[HSE] tetragonal In₂TeSe₂ in I4₁md, no. 109, substitutional tin impurity at the indium site (SnIn): (+1/-1) thermodynamic transition level above the valence band edge = 1.40 eV, (+1/-1) thermodynamic transition level below the conduction band edge = 0.80 eV
[r²SCAN] celestine (strontium sulfate): E_above_hull = 0.0 meV/atom, cohesive energy Ec = 5.11 eV atom⁻¹, mass density = 3.96 g cm⁻³; vs experiment: density = 3.96 g/cm³ (celestine)
[HSE] monoclinic Sb₂AsSe₂ in C2/m, no. 12, (10-1) surface, Sb termination above Se and As, from the bulk band edges: electron affinity χ = 3.87 eV
[r²SCAN] tetragonal LaRhSi₃ in I4mm, no. 107, (001) surface, La termination above Si: electron work function = 2.48 eV
[r²SCAN] Ca5Si4 in C2/m, (010) surface, ending in Ca5Si4 over Ca5Si4: electron work function = 3.42 eV
[r²SCAN] monoclinic Sr₅Ga₆O₁₄ in P2₁/c, no. 14, neutral oxygen vacancy defect (VO), Wyckoff 4e, x = 0.23, y = 0.58, z = 0.65, oxygen-rich growth conditions: unrelaxed formation energy E_f = 5.20 eV, change in net magnetic moment = 0.0 μB
[r2SCAN with HSE06 band edges] In3AlP4 in P-43m, In on Al's site, in the growth that favours it most: defect formation energy at mid-gap = -0.07 eV
[r²SCAN] rhombohedral TiNbC₂ in R-3m, no. 166, (10-11) surface, a half layer of Ti termination above C: tensile surface stress τ averaged over in-plane directions = 0.1 N/m
[r²SCAN] trigonal BaZrV₂O₈ in P-3m1, no. 164, (0001) surface, a half layer of Ba termination above O, from the bulk band edges: IP = 5.89 eV
[r2SCAN with HSE06 band edges] Zn3BeSe4 in I-42m, V on Zn's site, site 4d at 0 0.5 0.25: number of unpaired electrons (q = +1) = 2, number of unpaired electrons (q = 0) = 3
[r²SCAN] LaV₀.₇₅As₀.₂₅O₄ in P2₁/c, no. 14, random solid solution: ΔH_mix = -0.1 meV/atom, alloy interaction parameter = -0.002 eV per shared site, mass density = 5.17 g cm⁻³, volume in excess of the Vegard's law prediction = 0.0 %
[r2SCAN+rVV10] orthorhombic KSrPS₄ in Pnma, no. 62, (210) surface, K termination above S, from the bulk band edges: electron affinity χ = 2.26 eV